Calculated properties

compound	symmetry	case	functional	result
MgZn7O8	P3m1	neutral Mg vacancy, Mg-rich	DFT-r2SCAN	unrelaxed formation energy 9.25 eV
Al4 Ge1 O8	C2/m	neutral aluminum vacancy (VAl), Al-rich chemical potentials, position 4i, (x, y, z) = (0.46, 0, 0.29)	DFT-r2SCAN	unrelaxed formation energy 13.41 eV; change of net moment 1 μB
Ir1 Li1 O6 Sr3	C2/c	neutral strontium vacancy (VSr), Wyckoff position 4e at (0, 0.39, 0.25), Sr-rich limit	DFT-r2SCAN	unrelaxed formation energy 7.43 eV; change of net moment 0.0 μB
N1 Pt2 Zr4	Fd-3m	neutral platinum vacancy (VPt), platinum-rich environment	DFT-r2SCAN	unrelaxed formation energy 4.01 eV
La1 Na1 O8 S2	P-1	neutral oxygen vacancy (VO), O-rich chemical potentials, position 2i, (x, y, z) = (0.23, 0.98, 0.87)	DFT-r2SCAN	unrelaxed formation energy 3.37 eV; change of net moment 0.0 μB
langasite-type Ca₃Ga₃TaSi₂O₁₄	-	neutral tantalum vacancy (VTa), tantalum-rich environment	DFT-r2SCAN	unrelaxed formation energy 19.11 eV; change of net moment 1 μB
SrNb2O4	Pbcm	neutral O vacancy, site 4d at 0.49 0.65 0.25, O-rich	DFT-r2SCAN	unrelaxed formation energy 5.95 eV; change of net moment 0.0 μB
chalcopyrite AgGaTe₂	-	neutral silver vacancy (VAg), silver-rich environment	r2SCAN+rVV10	unrelaxed formation energy 0.72 eV
B1 Pd2	Pnnm	neutral palladium vacancy (VPd), palladium-rich environment	DFT-r2SCAN	unrelaxed formation energy 2.33 eV; change of net moment 0.0 μB
CaIrSn2	Cmcm	neutral Sn vacancy, Sn-rich	DFT-r2SCAN	unrelaxed formation energy 2.24 eV; change of net moment 0.0 μB
Ge4 Hf3 Ni4	Immm	neutral nickel vacancy (VNi), nickel-rich environment	DFT-r2SCAN	unrelaxed formation energy 1.47 eV; change of net moment 0.0 μB
Gd1 O12 Y7	I2₁2₁2₁	neutral yttrium vacancy (VY), 4a position, fractional coordinates 0.78, 0, 0.25, yttrium-rich environment	DFT-r2SCAN	unrelaxed formation energy 15.61 eV; change of net moment -1 μB
Cu1 La1 O1 Se1	P4/nmm	neutral copper vacancy (VCu), copper-rich environment	DFT-r2SCAN	unrelaxed formation energy 0.13 eV
Mn2 Ru1 Si1	F-43m	neutral manganese vacancy (VMn), 4a position, fractional coordinates 0, 0, 0, manganese-rich environment	DFT-r2SCAN	unrelaxed formation energy 1.04 eV; change of net moment 3.3 μB
O6 Rh1 Sr3 Y1	R-3c	neutral strontium vacancy (VSr), strontium-rich environment	DFT-r2SCAN	unrelaxed formation energy 8.10 eV; change of net moment 2 μB
Y5Ge2O12	C2/m	neutral Ge vacancy, Ge-rich	DFT-r2SCAN	unrelaxed formation energy 11.53 eV; change of net moment -2.5 μB